Simulation summary

We ran r2SCAN on r2SCAN+rVV10 geometries on a C atom (bonded to O and 2 C; one of 2 alike) of intact adsorbed acetylacetone (enol) on am-Al$_2$O$_3$ with a surface F concentration of 7.2 at./nm² (coverage 0.90 per nm²) (remark: one small patch, and a learned potential made the glass; the surface is metastable, as it has a lower form; less sure, as electrons probably drifted into a level that the hole pulls down) and found that its Bader charge of C (with the core hole, counting its charge) is -0.34 e and its adsorbate's gain of Bader electrons with the core hole (which overstates the charge transfer) is 0.12.